Formula & Space group & System & Theory & Remark & Result \\
\hline
ScInGa$_{2}$O$_{6}$ & P3m1, trigonal & point defect V$_{O}^{×}$ (next to 4 Ga), 30 atoms per supercell, pure elements as reference & MACE-MPA-0 (machine-learned potential) & - & defect formation enthalpy ΔH$_{f}$ 4.02 eV \\
Al$_{3}$As$_{2}$Sb & Cm, monoclinic & point defect Sb$_{Al}^{×}$ (next to 3 As and 1 Sb), 30-atom supercell & BLYP & - & calculated E$_{gap}$ (HOMO-LUMO) 0.580 eV \\
Sn$_{3}$Si$_{2}$CGe$_{4}$(100) slab & Imm2, orthorhombic & thickness t = 8.0 Å & PBE+D3(BJ) & - & WF 4.31 eV \\
ilmenite zinc metastannate & - & point defect O$_{i}^{×}$, 40 atoms per supercell, pure elements as reference & DFT-LDA & doubtful: it includes the strain energy of another functional's geometry & defect formation enthalpy ΔH$_{f}$ 1.15 eV \\
Te7Se5 & P1 & - & r²SCAN+D3(BJ)-ATM & doubtful: it relaxed to a cell whose proportions differ from the given one's by over 8% & ΔH$_{f}$ 0.01 eV/atom \\
SnSi$_{4}$C$_{5}$ & P3m1, trigonal & point defect Si$_{C}^{×}$ (site 2 of 5), 40-atom supercell & DFT (PBEsol) & - & average nearest-neighbor outward relaxation at the defect site 0.225 Å; largest displacement of a host atom 0.292 Å \\
Ga$_{2}$TeSe & P6$_{3}$mc, hexagonal & free-standing 2D crystal, 3-layer slab & DFT-LDA & - & hole eff. mass (directional harmonic avg.) 1.648 mₑ \\
HfSiO4 & I41/amd & Bi substituting for Hf, 1 in 6 & DFT-LDA & doubtful & substitution energy E$_{sub}$ 8.85 eV \\